Simulation summary

| Compound | Symmetry | Case | Functional | Remark | Result | experiment |
|---|---|---|---|---|---|---|
| PbFBr | P4/nmm | (100) surface, 10.4 Å film | rev-vdW-DF2 | - | electron affinity 3.38 eV | - |
| MgCuAl2 | - | (001) slab, approximately 7 Å thick, with Si on the outermost Al sites | PBE | - | work function 3.51 eV | - |
| Ca4Ag2PbBi | R-3m | gold substituting for silver, 1 in every 8 substituted | PBE | doubtful | density of states within about 0.4 eV of the Fermi level 0.309 states/eV per atom | - |
| In4P2AsSb | Pm | - | PET-OMat-S+D3(BJ) (machine-learned potential) | - | shear modulus (Hill average) 24.93 GPa; Young's modulus (Hill average) 64.67 GPa; Poisson's ratio (Hill average) 0.297; Vickers hardness (empirical estimate) 3.764 GPa; longitudinal speed of sound in a polycrystal 4.071 km/s; transverse speed of sound in a polycrystal 2.187 km/s | - |
| ordered Cs0.5K0.5Br | P-3m1 | (11-20) face, film thickness 7.1 Å | PBE+D3(BJ) | - | ionization energy 5.41 eV | - |
| SrCaHgSn | I-4m2 | - | PET-MAD-S 1.6 (machine-learned potential) | - | highest zone-centre vibration of the computed cell 189.0 cm⁻¹; energy of mixing from Sr2HgSn and Ca2HgSn in the Fm-3m structure 9.818 meV/atom | - |
| TiS2 | P-3m1 | two-dimensional crystal, layer count 3 | LDA | doubtful | density of states within about 0.2 eV of the Fermi level 0.177 states/eV per atom | - |
| HfZrNi2Sn2 | R3m | - | LDA | - | bulk modulus 147 GPa | - |
| ordered AlSe0.5S0.5 | P-6m2 | neutral aluminum-site vacancy (next to 1 Al and 3 S), 32-site supercell | r2SCAN+D3(BJ) | doubtful: the moment doesn't fit the electron count, so bands are partly filled on this k-mesh | net spin moment of the cell 0.769 μB; largest spin moment on one atom 0.045 μB | - |
| H5As3O10 | P-1 | - | PBE0@PBE | - | calculated band gap 6.24 eV | - |
| TiTaC2 | R-3m | - | PBEsol | - | volume 10.5 Å³/atom | - |
| AlGa3SbAs3 | R3m | - | GFN1-xTB (tight binding) | - | longitudinal speed of sound in a polycrystal 4.265 km/s; transverse speed of sound in a polycrystal 2.184 km/s; elastic Debye temperature 250.5 K | - |
| ordered Al0.25In0.75N | P-43m | germanium substituting for aluminum, 1 in every 4 substituted | r2SCAN+rVV10 | - | calculated widest gap near the Fermi level 0.662 eV; calculated gap between filled and empty levels 0.000 eV | - |
| β-ThCl4 | - | (110) face, film thickness 9.0 Å | r2SCAN+rVV10 | - | ionization energy 8.54 eV | - |
| SeS3 | P3121 | - | PBE0 | - | calculated band gap 2.68 eV | - |
| ordered In0.25Ga0.75N | Cm | - | PET-MAD-S 1.6+D3(BJ) (machine-learned potential) | - | volume 12.2 Å³/atom | - |
| wurtzite MgTe | P63mc | - | GLLB-SC | - | calculated smallest direct gap 4.430 eV | band gap 3.49 eV (β, wurtzite, direct) |
| ZrTiO4 | I-4m2 | - | MACE-MPA-0 (machine-learned potential) | - | volume 13.4 Å³/atom | - |
| LuAlO3 | Imma | - | MACE-MPA-0 (machine-learned potential) | - | volume 10.1 Å³/atom | - |
| SnSiO4 | Cmmm | (010) surface, 9.7 Å film | PBEsol | - | electron affinity 5.71 eV | - |
| H4NF-I | - | (10-10) face, film thickness 7.5 Å | HSEsol | - | ionization energy 8.10 eV | - |
| TiVGe4 | F222 | (110) face, film thickness 4.2 Å | PBEsol | - | density of states within about 0.2 eV of the Fermi level 0.559 states/eV per atom | - |
| Sn2Ge3Si7 | P3m1 | gallium substituting for silicon (site 5 of 7), 1 in every 21 substituted | PBE | - | density of states within about 0.4 eV of the Fermi level 0.083 states/eV per atom | - |
| aurivilliusite (Hg2OI) | - | two-dimensional crystal, layer count 2 | PBE+D3(BJ) | doubtful: the cells may differ in a second way, such as a distortion that only some of them made, so their differences needn't come from the stated change | cleavage energy 0.40 J/m2 | - |
| Cu2GaAlO4 | P-3m1 | (10-10) surface, 12.6 Å film | PBEsol | - | mean distance to the nearest neighbour 1.865 Å; distance between the film's outermost nuclei 12.02 Å; shortest distance between two atoms 1.826 Å | - |
| Tl3NS3 | R3m | - | PBE | doubtful: the gap is so narrow that the bands may be inverted | mean electron mass 0.70 m_e | - |
| Be2YN2Br | P-6m2 | (11-20) face, film thickness 9.4 Å | PBEsol | doubtful: the cells may differ in a second way, such as a distortion that only some of them made, so their differences needn't come from the stated change | ionization energy 3.75 eV | - |
| Ga2AlInO6 | R3 | neutral Ga vacancy (site 2 of 2), 40-atom cell | PBEsol | - | net spin moment of the cell 3 μB; largest spin moment on one atom 0.327 μB | - |
| In4AsP3 | P-43m | neutral P vacancy, 32-atom cell | r2SCAN | - | mean outward shift of the defect site's first shell of neighbours -0.252 Å; largest shift of a host atom 0.380 Å | - |
| Y2AlInN4 | Pmm2 | - | WC | - | volume 12.5 Å³/atom | - |
| NbSi4C5 | Cm | N substituting for C (next to 4 Si), 1 in 25 | PBEsol | - | substitution energy -1.31 eV | - |
| rock-salt RbF | Fm-3m | (001) surface, 17.2 Å film | HSE06@PBE | - | calculated band gap 6.77 eV | bulk RbF (cubic NaCl, Fm-3m): band gap 10.0 eV |